Simulation summary

* Pb₄O₂SBr₂ (C2/m): r2SCAN+rVV10 calculated smallest direct gap 2.088 eV
* HfSb3 (Cmcm): HISS volume 24 Å³ per atom
* W₃MoS₆Se₂ (P6̄m2), neutral V_S center (site 2 of 3), 36-site supercell: TPSSh calculated widest gap near the Fermi level 0.574 eV, calculated gap between filled and empty levels 0.574 eV
* Pt8PdAl2 (C2/m), (100) surface, 13.3 Å film: HISS calculated band gap 0.0 eV
* TiZnBi(0 0 1) (I4/mmm), film thickness 13.7 Å: HSE06 density of states within about 0.2 eV of the Fermi level 0.444 states/eV per atom
* Sr2Au3AgGa4 (P-4m2): TM density of states within about 0.4 eV of the Fermi level 0.466 states/eV per atom
* gamma-vanadium dihydride (Fm3̄m): WC density of states within about 0.4 eV of the Fermi level 0.510 states/eV per atom
* Au₃Sb₂ (R3̄m), As_Sb center, 1 out of 14: r²SCAN density of states within about 0.4 eV of the Fermi level 0.425 states/eV per atom
* Zr₂Sn₂S₃Se₅ (P3m1), neutral V_Se center (site 5 of 5), 36-site supercell: LDA calculated gap between filled and empty levels 0.000 eV
* BiSeBr (P63mc): HSE12 calculated band gap 2.2 eV [observed: BiSeBr (Pnma): optical gap 1.54 eV (light polarised E perpendicular to c)]
* In₃Ga₂AlAs₆ (Pmm2), neutral V_Ga center, 24 atoms per supercell, pure elements as reference: r²SCAN (remark: doubtful) formation energy 3.7 eV
* MgCdZnSe₃ (P6₃mc), neutral Zn_Cd center, 36-site supercell: TASK calculated widest gap near the Fermi level 2.633 eV, calculated gap between filled and empty levels 2.633 eV
* TiCu₃Al₂ (P6₃/mmc), neutral Al_Cu center (11-fold site), 48-site supercell: r²SCAN density of states within about 0.4 eV of the Fermi level 0.432 states/eV per atom
* Fe₂Ir₅Ni₂(1 1 0) (C2/m), film thickness 10.6 Å: PET-OMat-S (machine-learned potential) (remark: not the ground state) surface energy 2.7 J/m²
* BaPtAl₆ (P4/mmm), neutral V_Al center (5-fold site), 32 atoms per supercell, pure elements as reference: r²SCAN formation energy 1.4 eV
* KNaCdSnS4 (C2): TASK onset of strong absorption (10 per μm) 4.012 eV, reflectance at 589 nm 11.71 %, refractive index at 589 nm 2.040, extinction coefficient at 589 nm 0.000, refractive index at 193 nm 2.453, extinction coefficient at 193 nm 0.988